Computed values

## niobium selenide (NbSe2) (space group P63/mmc, hexagonal), freestanding sheet, 4 layers
LDA results
density of electronic states g(E) within roughly 0.2 eV on either side of the Fermi level: 0.862 states/eV per atom

## intermetallic FeRu (space group P4/mmm, tetragonal), (110) surface plane, 3.6 Å film
LDA results
remark: doubtful
density of electronic states g(E) within roughly 0.2 eV on either side of the Fermi level: 2.200 states/eV per atom

## ruthenium nickel silicide (RuNi2Si6) (space group Immm, orthorhombic), (001) surface plane, 5.8 Å film
r²SCAN results
density of electronic states g(E) within roughly 0.2 eV on either side of the Fermi level: 0.435 states/eV per atom

## V2C (space group P-3m1), (10-10) surface, 5.0 Å film
GGA-PBE results
density of electronic states g(E) within roughly 0.2 eV on either side of the Fermi level: 1.268 states/eV per atom

## FeCrSeTe (space group P3m1, trigonal)
GGA-PBEsol results
density of electronic states g(E) within roughly 0.2 eV on either side of the Fermi level: 0.515 states/eV per atom
mean magnitude of the group velocity on the Fermi surface: 3.137 10⁵ m/s
spin polarization near the Fermi level: 72.17 %
largest on-site spin moment: 2.829 μB

## intermetallic PtPdMg2 (space group C2/m, monoclinic), (010) surface plane, 9.0 Å film
GGA-PBE results
density of electronic states g(E) within roughly 0.2 eV on either side of the Fermi level: 0.431 states/eV per atom

## ruthenium cobalt silicide (RuCoSi4) (space group C2/m, monoclinic), (110) surface plane, 3.6 Å film
GGA-PBEsol results
density of electronic states g(E) within roughly 0.2 eV on either side of the Fermi level: 0.669 states/eV per atom

## InBP2 (space group P3m1, trigonal)
GGA-PBEsol results
density of electronic states g(E) within roughly 0.2 eV on either side of the Fermi level: 0.141 states/eV per atom
Voigt–Reuss–Hill shear modulus: 42.89 GPa
Hill Young's modulus EH: 110.7 GPa
C11: 123.2 GPa
C12: 52.83 GPa
C13: 54.97 GPa